TM run on tetragonal TiNi4Al5 in No. 123, -1% equibiaxial strain in (001) finished: 589 nm reflectivity = 50.69 %, 589 nm refractive index = 2.367, extinction coefficient at 589 nm = 2.805, 193 nm refractive index = 1.651, extinction coefficient at 193 nm = 2.299
SevenNet-l3i5 (machine-learned potential) run on cubic MgIn3 in No. 221 finished: elastic stiffness constant C11 = 34.99 GPa, elastic stiffness constant C12 = 30.34 GPa, elastic stiffness constant C44 = -0.03 GPa